- amorphous InGaZnO₄, O atom (bonded to 1 In, 1 Ga and 1 Zn; 3.65 Å from the defect) at an O vacancy (charge 0; the missing O was bonded to 1 In, 1 Ga and 2 Zn; nearest metals Ga at 1.7 Å, Zn at 1.8 Å, Zn at 2.3 Å, In at 2.4 Å and Zn at 3.2 Å): LAK on r2SCAN geometries (remark: such values missed their lab check; a learned potential made the glass; the sign means little, as η is near 1) C_Q(¹⁷O) -4.39 MHz